compound	symmetry	theory	result
NaMo3Se3	P63/mmc	r2SCAN+rVV10	density 5.79 g/cm³; energy above competing phases 35 meV/atom; cohesive energy 4.60 eV/atom; states at Fermi level 0.06 per eV per atom
HgZn4Te5	I-4	r²SCAN	density 6.13 g/cm³; energy above competing phases 4 meV/atom; cohesive energy 2.26 eV/atom
Mg7Ge9O24	P2	r²SCAN	density 4.47 g/cm³; energy above competing phases 41 meV/atom; cohesive energy 5.10 eV/atom
Ta5C3N3	C2/m	PBEsol	density 13.05 g/cm³; energy above competing phases 121 meV/atom; states at Fermi level 0.28 per eV per atom